formula & case & method & remark & result \\
\hline
adsorbate reaction HI* + O* ⟶ OH* + I* on the (0001) surface of ruthenium & - & optB88-vdW//rev-vdW-DF2 & not checked against measurements & reaction energy (each species adsorbed separately) -1.62 eV \\
the reaction MoO2Br2* + AlH2* → AlH2Br* + MoO2Br* on Mo(110) & - & rev-vdW-DF2 & this method puts whole depositions too far uphill & reaction energy (each species adsorbed separately) 0.21 eV \\
ordinary-density a-SiO2 constructed with a bond-switching algorithm & reaction Si-O + H2O → Si-OH + H-O of one molecule with one Si-O bond, for one 1.63 Å Si–O bond chosen for its low-energy transition state, attacked Si coordinated by 4 O, leaving O by 2 Si, Si–O–Si angle 130° & PBE0-D3(BJ) on r²SCAN+rVV10 geometries & the same calculation in r2SCAN+rVV10 missed its lab check on reaction energies; the glass is a bond-switching model & reaction energy (from the free gas and the empty glass, negative if favourable) -0.38 eV \\